First-principles data

Task: estimate the r²SCAN+rVV10 result for BaPb2I6 (R-3m) (remark: without LO-TO splitting).
Answer: highest-frequency Γ mode without LO–TO splitting 137 cm^-1

Q: What does PBEsol give for CsTl$_2$NbSe$_4$ (cesium thallium niobium selenide) (I$\bar{4}$2m) (remark: without LO-TO splitting)?
A: The highest-frequency Γ mode without LO–TO splitting is 314 cm^-1.

Q: What does r2SCAN give for ordered chalcopyrite SnZnP$_2$ (biaxially strained by +2.4% in the (100) plane) (remark: without LO-TO splitting)?
A: The highest-frequency Γ mode without LO–TO splitting is 344 cm^-1.

Q: What does MACE-MPA-0 (machine-learned potential) give for CuSnF$_6$ (copper tin fluoride) (P$\bar{1}$) (remark: doubtful; without LO-TO splitting)?
A: The highest-frequency Γ mode without LO–TO splitting is 524 cm^-1.

Q: What does HSE06+D3 give for AgCaSCl (R$\bar{3}$m) (lattice fixed to that of CaAgSeCl) (remark: without LO-TO splitting)?
A: The highest-frequency Γ mode without LO–TO splitting is 291 cm^-1.

Task: estimate the PBEsol result for Ag$_2$ZnPbS$_4$ (silver zinc lead sulfide) (I$\bar{4}$) (remark: without LO-TO splitting).
Answer: highest-frequency Γ mode without LO–TO splitting 293 cm^-1

Task: estimate the optPBE-vdW result for KSe (potassium selenide) (P6$_3$/mmc) (lattice fixed to that of KTe) (remark: without LO-TO splitting).
Answer: highest-frequency Γ mode without LO–TO splitting 228 cm^-1

Q: What does PBEsol give for WO3 (P21/c) (+2.4% shear strain between [001] and [010]) (remark: without LO-TO splitting)?
A: The highest-frequency Γ mode without LO–TO splitting is 1059 cm^-1.

Q: What does rVV10 give for SnWMoS$_6$ (tin tungsten molybdenum sulfide) (Cm) (uniaxial [010] strain of +2%) (remark: without LO-TO splitting)?
A: The highest-frequency Γ mode without LO–TO splitting is 392 cm^-1.

Task: estimate the r2SCAN result for CdAg$_2$GeTe$_2$Se$_2$ (C2) (biaxially strained by +1.5% in the (100) plane) (remark: without LO-TO splitting).
Answer: highest-frequency Γ mode without LO–TO splitting 249 cm^-1

Task: estimate the LDA result for Ge4SSeTe2 (Pm) (remark: without LO-TO splitting).
Answer: highest-frequency Γ mode without LO–TO splitting 299 cm^-1

Task: estimate the GFN1-xTB (tight binding) result for the Pd-Cd compound Pd$_7$Cd (Fm$\bar{3}$m) (uniaxial [110] strain of +2.4%) (remark: without LO-TO splitting).
Answer: highest-frequency Γ mode without LO–TO splitting 189 cm^-1